Calculated properties

| formula | system | functional | remark | stable charge across the gap of 4H-SiC [e] |
|---|---|---|---|---|
| Al≡C3 in place of •Si≡C3 near the {0001} 4H-SiC–SiO2 interface | 0.8 Å into the 4H-SiC from interface 1, the Si face, (0001), of 4H-SiC against SiO2 | TASK | one site in one model; shallow levels aren't counted | 0.00 |